Calculated properties

| compound | theory | remark | result |
|---|---|---|---|
| gas-phase fragmentation of Al(SiH$_{3}$) into atomic aluminum and SiH$_{3}$ | PBE0-D3(BJ)//ωB97X-D3(BJ) | not checked against measurements | bond dissociation energy D_0 2.36 eV |
| decomposition step of surface-bound cyclic CH$_{2}$CH$_{2}$CH$_{2}$CHCH to cyclic CH$_{2}$CH$_{2}$CHCHCH plus adsorbed H on W(110) | harmonic transition-state theory on r²SCAN+rVV10//rev-vdW-DF2 | the same calculation in rev-vdW-DF2 missed its lab check on barriers | 200 °C forward rate constant, log10(k/s⁻¹) 10.7; 300 °C forward rate constant, log10(k/s⁻¹) 11.1; 400 °C forward rate constant, log10(k/s⁻¹) 11.4; log10 k$_{b}$ (s⁻¹ per site, unit coverages) at 300 °C 6.4; log10 of the reactive sticking coefficient at 300 °C 0.0 |